Calculated properties

Formula  Space group  System  Method  Remark  Only stable charge [e]
greenockite (cadmium sulphide)  -  Se atom occupying a S lattice site  HSE06 hybrid DFT  -  0.00
Al₃InAs₄  P-43m, no. 215  Bi atom occupying an As lattice site, ordered phase of the alloy  HSE06 hybrid DFT  -  0.00
rhombohedral Sb2Te3  R-3m  Bi on Sb's site  r²SCAN+rVV10 with HSE06 band edges  this method missed its lab check  0.00
zirconium dioxide (ZrO₂)  Pca2₁, no. 29  Hf atom occupying a Zr lattice site  HSE06 hybrid DFT  a further charge may be stable  0.00